crystal & case & method & remark & back bonds broken per computational cell \\
\hline
initially bare Si(111), with adatoms and rest atoms (2×2), after adsorbing 2.6 Br per nm² & 1.53 nm² cell & r2SCAN+rVV10 & - & 0 \\
clean C(100)-(2×1) surface of diamond, with symmetric dimers, after uptake of 7.9 Cl atoms/nm² & surface unit cell of 1.01 nm² & r2SCAN+rVV10 & r2SCAN+rVV10's magnetism here may be an artefact & 0 \\
initially clean monoclinic ZrO$_{2}$(-111) with 10.5 HBr per nm² adsorbed & surface unit cell of 1.33 nm² & r2SCAN+rVV10 & a rebuilt layer, which a real surface needn't reach & 6 \\